formula  space group  functional  result  observed
BiAuO₃ (bismuth gold oxide)  Pnma, no. 62  r2SCAN+rVV10  calculated least direct gap slope with log volume -0.60 eV; hydrostatic bulk modulus 63.5 GPa  -
NaTl₂InCl₄ (sodium thallium indium chloride)  P2/m, no. 10  r2SCAN+rVV10 shifted to the HSE06 gap  refractive index at 589 nm (at 4° from c) 2.27; refractive index at 589 nm (along b) 2.28; refractive index at 589 nm (nearly perpendicular to the bc plane) 2.31  -
La₃ZnGa₃Ge₂ (lanthanum zinc gallium germanide)  P6̄2m, no. 189  r²SCAN  unscreened plasma energy of free electrons 2.13 eV; least unscreened plasma energy over polarisations 2.03 eV; lowest plasmon 13.48 eV; sunlight absorbed by an opaque piece 39 %; daylight through a 10 nm film 13 %; width of hyperbolic range 0.00 eV  -
Tl2InSnBr5  Cmc21  r2SCAN+rVV10  field gradient Vzz (In) -4.82 ×10²¹ V/m²; field gradient's asymmetry (In) 0.88; quadrupole coupling size (In) 89.9 MHz; highest NQR line (In) 14.0 MHz; field gradient Vzz (Sn) -2.15 ×10²¹ V/m²; field gradient's asymmetry (Sn) 0.25  -
BaMnRuO₆ (barium manganese ruthenium oxide)  P312, no. 149  HSE  calculated least direct gap 1.36 eV  -
CrN  I4/m  r²SCAN  largest spin moment within a sphere 1.58 μB; best other order less best altermagnet -164 meV per magnetic atom  CrN (phase not stated): ordered moment 2.4 μB (for Cr, 77 K)
Sr₂TiPd₃Sb₄ (strontium titanium palladium antimonide)  P4̄m2, no. 115  r²SCAN  formation energy -0.8 eV/atom  -
intermetallic ScCuZn  P6̄2m, no. 189  r²SCAN  nearest neighbours (Cu–Zn) 2.48 Å; nearest neighbours (Sc–Cu) 2.74 Å  -
CoPdAl2  P4/mmm  r²SCAN  formation energy -0.7 eV/atom  -
Mg2Ni3O8  C2/m  r2SCAN+U  electron density of states mass 4.9 m_e; effective density of conduction states at 300 K 2.7e+20 per cm³; distance to the next conduction band 0.16 eV; hole mass 8.5 m_e; hole density of states mass 10 m_e; effective density of valence states at 300 K 8e+20 per cm³  -
intermetallic Co₂NiPt₉  P4/mmm, no. 123  r²SCAN  states at the Fermi level per eV per atom of its element (Co 3d) 0.61; states at the Fermi level per eV per atom of its element (Ni 3d) 2.06; states at the Fermi level per eV per atom of its element (Pt 5d) 0.90  -
weberite-type La₃TaO₇  Cmcm, no. 63  r²SCAN  elastic constant (C44) 93.9 GPa; elastic constant (C55) 71.5 GPa; elastic constant (C66) 68.5 GPa  -
scandium monosulphide (ScS)  P6₃/mmc, no. 194  r²SCAN  wavelength (dip in reflectance) 400 nm; reflectance (dip in reflectance) 8 %  -
TbCrB₄ (terbium chromium boride)  Pbam, no. 55  r²SCAN  formation energy -0.7 eV/atom  -
SnIrTe (tin iridium telluride)  P2₁, no. 4  HSE  calculated least direct gap 1.14 eV; calculated band gap with spin-orbit coupling 0.73 eV; calculated least direct gap with spin-orbit coupling 0.99 eV  -
intermetallic Au₃In₂Sn₂  C2/m, no. 12  r²SCAN  reflectance (450 nm) 74 %; reflectance (550 nm) 76 %; reflectance (633 nm) 77 %; reflectance (650 nm) 77 %  -